CsCuZn2Cl6 (space group C2/c)
functional: r²SCAN+rVV10
conduction-band density-of-states effective mass: 0.50 m_0
effective density of states at the conduction band edge at 300 K: 8.8e+18 cm^-3
energy separation between the two lowest conduction bands: 1.08 eV
hole eff. mass: 27 m_0
valence band DOS mass: 12 m_0
effective density of states at the valence band edge at 300 K: 1.1e+21 cm^-3